DFT results

orthorhombic F6PbSr2 (space group Immm) by r²SCAN → mean onsite force constant of the strontium atoms 127 N/m, mean onsite force constant of the lead atoms 105 N/m, mean onsite force constant of the fluorine atoms 65 N/m